DFT results

| Crystal | Space group | Theory | Average nearest-neighbor distance at the 3-coordinate Pb site [angstrom] |
|---|---|---|---|
| Pb8SSe4Te3 | Pm | r2SCAN+rVV10 | 3.041 |
| monoclinic SnPbSeTe | Pm, #6 | rVV10 | 3.133 |